kesterite copper zinc tin selenide in I-4, No. 82; r2SCAN+rVV10; crystal density: 5.72 g/cm^3; energy above the lowest-energy combination of other phases: 8 meV atom⁻¹; atomisation energy per atom: 3.49 eV/atom [lab value: density = 5.67 g/cm³]
triclinic Ge2Te3 in P-1, No. 2; r²SCAN; crystal density: 4.70 g/cm^3; energy above the lowest-energy combination of other phases: 14 meV atom⁻¹; atomisation energy per atom: 2.96 eV/atom
hexagonal Ti6Sn5; r²SCAN; crystal density: 6.90 g/cm^3; energy above the lowest-energy combination of other phases: -13 meV atom⁻¹; atomisation energy per atom: 4.43 eV/atom; DOS at the Fermi level: 0.65 per eV per atom
trigonal AuGaS2 in P3m1, No. 156; r²SCAN; crystal density: 7.34 g/cm^3; energy above the lowest-energy combination of other phases: 212 meV atom⁻¹; atomisation energy per atom: 3.36 eV/atom